Simulation summary

At the PBE0-D3(BJ)/SMD//B3LYP-D4 level, aqueous-phase F⁻-induced B–O cleavage of the borosilicate glass model B(OH)F–OSi(OH)₃ (1 M etchant, 3 more waters treated explicitly, associative channel) (remark: this method missed its lab check) shows a Gibbs energy change ΔG for forming the prereaction complex from the separated reactants at 25 °C of -11.9 kJ mol⁻¹, a G_rel of the 1st TS (forming B–F bond, 25 °C, zero at separated reactants) of 12.5 kJ mol⁻¹, a ΔG(separated reactants → intermediate adduct) at 25 °C of -31.4 kJ mol⁻¹ and a ΔG(separated reactants → product complex) at 25 °C of -25.4 kJ mol⁻¹.
At the CCSD(T)//ωB97X-D3(BJ) level, gaseous InHMe (name: hydrido(methyl)indium) (remark: not checked against measurements) shows a first vertical ionization energy of 7.14 eV, an adiabatic ionization energy of 6.24 eV, an EA (vertical) of 0.89 eV, an adiabatic electron affinity (AEA) of 1.33 eV and an anion vertical detachment energy of 1.59 eV.
At the r2SCAN level, a Ga atom (bonded to 4 O; 3.07 Å from the defect) at an O vacancy holding one H (charge -1; as H on metal; the missing O was bonded to 1 In and 2 Ga; nearest metals Ga at 1.6 Å, Ga at 2.2 Å, In at 2.5 Å, Ga at 2.7 Å and Ga at 3.5 Å) in a-InGaZnO (In:Ga:Zn = 2:3:1) (remark: such values missed their lab check; a learned potential made the glass; it may ionize in a larger cell; metals trap two of the electrons, and in HSE06 such forms are almost never as stable as charge +1) shows a quadrupole interaction constant C_Q of the ⁷¹Ga nucleus of -25.9 MHz and a quadrupolar asymmetry parameter η_Q of 0.82.
At the r2SCAN level, the B interstitial in diamond cubic elemental silicon (N↑ − N↓ equivalent to 1 μB at q = 0 and 0 μB at q = -1) (remark: one charge is never the lowest (negative U); such barriers missed their lab check, and real ones can be far lower) shows a classical e⁻ capture barrier (CCD curve crossing, q_initial = 0) of 0.00 eV, a Marcus activation energy for electron capture by the defect in charge state 0 of 0.00 eV and a Marcus activation energy for hole capture by the defect in charge state -1 of 0.19 eV.
At the transition-state theory on HSE06-D3(BJ)//r2SCAN+rVV10 level, the reaction H* + H* → H2(g) (recombinative desorption) at facing atoms of two dimer rows (Ge-H and Ge-H) on H-covered Si(001)-2×1 (2.36 nm² cell) (remark: r2SCAN+rVV10 missed its lab check on barriers; the path was followed in a higher electronic state) shows a log10[k(400 °C)/s⁻¹] of -1.6, a log10[k(600 °C)/s⁻¹] of 1.9, a log10[k(800 °C)/s⁻¹] of 4.1 and a log10[k(1000 °C)/s⁻¹] of 5.6.
According to PW6B95-D3(BJ)//ωB97X-D3(BJ), Ti(CH₃)Cl₃ + BH₃ → TiHCl₃ + BH₂CH₃ (gas-phase ligand exchange) (remark: not checked against measurements; the saddle lies below the separated products; part of the path wasn't followed, so the barrier may be higher) has a H(TS) − ΣH(isolated reactants) at 298 K for the singlet path of -0.6 kJ mol⁻¹.
According to a collision-limit estimate on r2SCAN-D4//PBE0-D3(BJ) with Lindemann falloff, the gas-phase reaction PtF3 → PtF2 + F (remark: not checked against measurements; spin-orbit coupling is treated only roughly) has a log10 of an upper bound on the rate constant in s⁻¹ at 300 °C, in 100 Pa of N₂ of -9.0.
According to LAK on r2SCAN geometries, an In atom (neighbours O at 2.06, 2.23, 2.23, 2.25, 2.26 and 2.38 Å; nearest metal Zn at 3.00 Å; 2.68 Å from the defect) at interstitial H (charge 0; as H on metal; nearest metals Zn at 1.7 Å, Zn at 1.8 Å, In at 2.3 Å, In at 2.7 Å and Zn at 3.5 Å) in a-InZnO (In:Zn = 1:2) (remark: a learned potential made the glass; this form is never the stable one in HSE06) has an atomic s spin population ρ_s in the PAW sphere of -0.002 electrons, an atomic p spin population (PAW sphere) of -0.002 electrons and a d-orbital spin population in the atom's PAW sphere of -0.001 electrons.
At the RPBE//rev-vdW-DF2 level, the reaction H2O* → OH* + H* on Al-terminated θ-CuAl2(001) (remark: not checked against measurements) shows a reaction energy at infinite separation of the adsorbed species of -0.86 eV.
At the scalar-relativistic MP2 level, an isolated pair of neutral Mn and As atoms (lowest electronic state found, head-on collision, by centre-of-mass energy) (remark: not checked against measurements; less sure, as one determinant describes the pair poorly) shows a minimum interatomic separation R_min in a collision at 30 eV of 1.282 Å and a minimum interatomic separation R_min in a collision at 100 eV of 1.012 Å.
At the r2SCAN level, a Ga atom (bonded to 4 O; 3.70 Å from the defect) at an O vacancy holding one H (charge +1; as H on metal; the missing O was bonded to 2 Ga and 1 Zn; nearest metals Ga at 1.7 Å, Zn at 1.8 Å, Ga at 2.8 Å, Zn at 3.4 Å and Ga at 3.7 Å) in amorphous InGaZnO4 of low density (5.24 g/cm³) (remark: not checked against measurements; a learned potential made the glass; the structure isn't a minimum in HSE06; includes a lasting rearrangement of the glass; without the cell's charged background, about 0.2 eV higher per unit of positive charge; with the core hole its sign may differ) shows an initial-state Ga 1s core-level shift (CLS) from the mean Ga binding energy in the defect-free film of -0.01 eV and an initial-state Ga 1s core-level binding energy shift relative to the same atom in the defect-free structure of 0.06 eV.
According to optB88-vdW//r2SCAN+rVV10, the reaction BuSH → SBu* + H* (by S-H scission, opening one of the surface's Si-O bonds; BuSH = butanethiol) on (101)-oriented α-cristobalite SiO₂ capped with 4.9 Cl atoms per nm² of surface (1.63 nm² surface unit cell) (remark: r2SCAN+rVV10 missed its lab check on barriers; a lower path may exist) has a surface reaction barrier starting from the adsorbed state of 2.07 eV and an E_TS − E(separated reactants) of 1.51 eV.
At the harmonic transition-state theory on optB88-vdW//rev-vdW-DF2 level, the bond-breaking step MoO₂Br₂* → MoO₂Br* + Br* on oxygen-precovered molybdenum (110), 6.2 O nm⁻² (1.12 nm² surface supercell) (remark: the same calculation in rev-vdW-DF2 missed its lab check on clean surfaces' barriers; the layer rearranges into a higher form than its reference, and a lower one may exist; it may split as it lands; may be too fast, as any rise to the separated fragments isn't counted) shows a log₁₀ of the forward rate constant k_f (s⁻¹) at 200 °C of 8.5, a log₁₀ of the forward rate constant k_f (s⁻¹) at 300 °C of 9.2 and a log₁₀ of the forward rate constant k_f (s⁻¹) at 400 °C of 9.6.
At the r2SCAN+rVV10 level, a top Ti atom (originally bonded to 4 O and 2 F) carrying 1 Cl (the surface has 1 F fewer) on fluorinated anatase TiO₂(101), with 10.3 F per nm² (surface unit cell of 1.16 nm²) shows a Bader partial charge on the titanium atom of 2.32 e, an outward movement of the Ti atom of 0.02 Å, a minimum bond length of the Ti atom to the surface of 1.93 Å and a number of remaining Ti–surface bonds of 5.
According to r2SCAN, Li/P co-substituted wurtzite AlN with cation-site fractions of 16.7% Li and 16.7% P (zero pressure, one Al₃₂Li₈P₈N₄₈ SQS, single-domain state) (remark: not checked against measurements) has a second-order elastic constant C11 of 303 GPa, a second-order elastic constant C12 of 97 GPa, a second-order elastic constant C13 of 87 GPa, a second-order elastic constant C33 of 262 GPa and a second-order elastic constant C44 of 97 GPa.
According to r2SCAN, aluminium (Al) (Fm-3m) (compression ∥ [110], all other σ_ij = 0) (remark: past the first instability in r2SCAN) has an E_strain at 25% compressive strain of 1194.2 meV/atom.
At the CCSD(T)//PBE0-D3(BJ) level, the gas-phase reaction Al(CH3CH(CH2)CH3)2(CH2CHCH2) → Al(CH3CH(CH2)CH3)(CH2CHCH2)(CH3) + CH3CHCH2 (remark: not checked against measurements) shows a ΔH_298K of reaction of 73.9 kJ mol⁻¹.
According to RPBE//rev-vdW-DF2, the reaction RhO(EtCp)* → RhO* + (EtCp)* on Rh(211) (remark: a bond is so stretched that an adsorbate may be little more than its pieces; the saddle has no imaginary mode on a rigid slab; the barrier may be far too high, as the path may not begin at the reactant's lowest pose) has an E_TS − E_IS, with the adsorbed reactant as initial state of 0.33 eV.
At the CCSD(T)//ωB97X-D3(BJ) level, the gas-phase dissociative ionization e⁻ + TeCl(SMe) → Te(SMe)⁺ + Cl + 2 e⁻ (remark: not checked against measurements; a ground state's spin is unsure) shows a 0 K thermochemical threshold energy of 10.77 eV.
At the r2SCAN ΔSCF level, the O atom (of those within 4 Å) whose 1s level changes most at an O vacancy holding one H (charge +1) in a-InGaO (In:Ga = 1:2) (remark: not checked against measurements; a learned potential made the glass; some sites include a lasting rearrangement of the glass) shows an O 1s ΔBE spread (1σ over 6 sites) of 0.36 eV.
At the r2SCAN+rVV10 level, the (111) surface of cubic bixbyite Y₂O₃, initially clean, following adsorption of 4.6 HF nm⁻² (surface unit cell of 1.94 nm²) (remark: a rebuilt layer, which a real surface needn't reach) shows a pre-modification mean Bader charge of surface Y that becomes bonded to 1 added F of 2.20 e, a final-state mean Bader charge of surface yttrium bonded to 1 added F of 2.25 e, an initial mean bond distance to back-bonded O neighbors, intact bonds, for surface Y that takes up 1 added F of 2.276 Å and a ⟨d(Y–O)⟩ of the intact back bonds after modification for surface Y bonded to 1 of the added F atoms of 2.341 Å.
According to PBEsol, Zn_2 cluster on the clean AlN(10-10) surface (putative global minimum, unreacted with the surface) (remark: the same calculation in r2SCAN+rVV10 missed its lab check) has an island binding energy per atom with respect to well-separated adatoms (> 0 if bound) of 0.00 eV, a dissociation energy for loss of one atom as an isolated adatom of 0.01 eV, an E_form per atom (vs. bulk metal) of 0.61 eV and a mean adsorption energy per atom relative to free atoms (positive = exothermic) of 0.97 eV.
According to RPBE on rescaled r2SCAN geometries, an unsupported nanowire of diameter 1.09 nm with its axis along [100], made of nickel monosilicide (NiSi) (Pnma) (longitudinal transport at 300 K, one 40-atom Ni₂₀Si₂₀ unit per period) (remark: not checked against measurements; partly reconstructed from the ideal cut) has a conductance in the ballistic limit of 3.98 G₀, a Sharvin conductance per unit cross section G_Sh/A of 0.322 ×10¹⁵ S/m², a per-area ballistic conductance ratio (G/A)/(G/A)_bulk of 0.505 and a conductivity normalised by its bulk value at the same constant τ of 0.210.
At the r2SCAN+rVV10 level, hydroxylated rutile SnO2(110), with 4.7 terminal OH and 4.7 bridging OH per nm², after replacing 0.8 OH per nm² by Cl (surface unit cell of 1.29 nm²) (remark: from a provisional projection; sensitive to the slab's thickness) shows a mean Cl-Sn ICOHP for added Cl bonded to 1 Sn of -4.66 eV and a mean Cl-Sn bond order (ICOBI) for added Cl bonded to 1 Sn of 0.61.
At the ωB97X-D3(BJ) level, the entrance-channel complex of the gas-phase SiHCl₃ + (CH₃)₂NNH₂ → SiHCl₂NHN(CH₃)₂ + HCl protolysis (spin multiplicity 1) shows a relative entropy at 298 K and 1 bar (vs. separated reactants) of -173.4 J/(mol K) and a Hirshfeld charge of the first reactant fragment of -0.17 e.
According to optB88-vdW//r2SCAN+rVV10, HfCl4 adsorbed on a full inhibitor layer of butyl(dimethylamino)dimethylsilane (bound by SiMe2(nBu)(NMe2) → SiC8H20N* + ½ H2; 1.3 per nm²) on bare Cu(111) (1.48 nm² cell) (remark: not checked against measurements; it binds more strongly between the inhibitors) has a non-dissociative adsorption energy (negative if bound) of -0.71 eV.
At the r2SCAN+rVV10 on rev-vdW-DF2 geometries level, an ordered monolayer of the thiol C12H26S (R-SH → RS* + H*, R = dodecyl, H* on a surface anion) on unmodified HfO₂(-111) in the monoclinic phase (surface density 2.29 molecules per nm², 1 in each cell) (remark: this kind of calculation missed its lab check; such changes were mostly too negative) shows a change in work function after coating, taken as the vacuum-level step with band bending neglected of -0.81 eV.
At the BEEF-vdW on rev-vdW-DF2 geometries level, an ordered monolayer of the thiol C8H18S (R-SH → RS* + ½ H2, R = octyl) on bare Co(0001) surface (surface density 4.76 molecules per nm², 1 in each cell) (remark: not checked against measurements) shows an average reaction energy per adsorbate (uncoated surface and gas as reference, negative = favourable) of -1.65 eV and a φ (uncoated substrate) of 5.14 eV.
At the PBE0-D3(BJ) level, the gas-phase reaction Al(NHtBu)3 → Al(NH2)(NHtBu)2 + Me2C=CH2 shows a size of the imaginary frequency along the reaction coordinate at the transition state of 1099 cm^-1, a transition-state C-H bond length (bond being broken) of 1.693 Å, a transition-state N-C bond length (bond being broken) of 1.575 Å and a TS N-H bond distance (bond being made) of 1.143 Å.
At the LDA level, the rutile modification of TiO₂ ((111) thin film strained to match IrO₂ in plane, Cm phase, a ≤ b in the ideal rutile setting, single-domain state at 0 K, clamped (constant strain)) (remark: the same calculation in r2SCAN+rVV10 missed its lab check; functionals disagree on whether it's polar; its symmetry isn't settled; r2SCAN+rVV10 missed a lab check of how strain shifts anatase's soft mode; undoped rutile TiO2 comes out much too soft) shows an induced OOP polarization at 1 MV/cm (dielectrically softer sense) of 19.29 μC/cm2 and a stored energy density U (E = 1 MV/cm, out of plane, softer polarity) of 8.54 J/cm³.
At the RPBE on r2SCAN+rVV10 geometries level, a tetragonal PbTiO₃(001) thin film (space group P4mm) with chromium (001) top and bottom electrodes shorted together (monodomain ferroelectric of 17 cation planes with TiO₂ terminations, bcc chromium epitaxially strained to it, atomically sharp interfaces) (remark: the same calculation in r2SCAN+rVV10 missed its lab check; carriers spilled into the film in r2SCAN+rVV10, so barriers and fields reflect a pinned band edge, not the interface; includes any change in the interface's bonding) shows a ΔΦ_B for electrons (P away from electrode − P toward electrode) of 0.48 eV.
According to r2SCAN+rVV10, a C atom (in a molecule with no bond to the surface; bonded to H and 2 C; one of 5 alike) of intact adsorbed PhSH on amorphous Al₂O₃ with a surface OH density of 7.2 nm⁻² (adsorbed at a surface density of 0.90 × 10¹⁴ per cm²) (remark: one small patch, and a learned potential made the glass; the surface is metastable, as it has a lower form) has a carbon–hydrogen bond length of 1.08 Å, a C–C bond length of 1.39 Å and a height above the topmost non-hydrogen atom of the adsorbate-free surface of 0.3 Å.